DFT results

* Pd6MnTi (P4/mmm): DFT (LDA) density of states N(E) averaged over approximately E_F ± 0.2 eV 0.708 states/eV per atom, spin polarization near E_F 25.93 %, G_H 87.36 GPa, aggregate Young's modulus Y (VRH) 230.7 GPa, elastic constant C11 282.9 GPa, elastic constant C12 179.2 GPa
* AgTiHf (I4mm): PBEsol+SOC density of states N(E) averaged over approximately E_F ± 0.2 eV 0.532 states/eV per atom